When O3 adsorbed on bare TaC(100) (coverage 0.78 per nm², intact) is calculated with rev-vdW-DF2 (remark: at best metastable, as a reacted form is lower in r2SCAN+rVV10), the shortest O(adsorbate)-Ta(surface) bond length is 1.96 Å.